Calculated properties

pristine NiAl(110), reaction HfCl4 → HfCl3* + Cl* at a full inhibitor layer of aniline (bound by aniline → C6H6N* + ½ H2; 4.3 per nm²), less one molecule per cell,, A = 0.92 nm² per cell by r2SCAN+rVV10 -> atoms-in-molecules (AIM) charge of the reacting Ni atom at the transition state -1.62 e, atoms-in-molecules (AIM) charge of the reacting Hf atom at the transition state 2.26 e, atoms-in-molecules (AIM) charge of the reacting Cl atom at the transition state -0.79 e
bare NiSi(010), in the setting Pnma, whose b is the shortest axis, reaction [C4H9S]* + HfCl4 → Cl* + [C4H9S]HfCl3* at a full inhibitor layer of butanethiol (bound by BuSH → C4H9S* + H*; 4.4 per nm²), 1.13 nm² cell by r2SCAN+rVV10 (remark: the slab has a lower form) -> atoms-in-molecules (AIM) charge of the reacting Ni atom at the transition state -0.42 e, atoms-in-molecules (AIM) charge of the reacting S atom at the transition state -0.55 e, atoms-in-molecules (AIM) charge of the reacting Hf atom at the transition state 2.40 e, atoms-in-molecules (AIM) charge of the reacting Cl atom at the transition state -0.62 e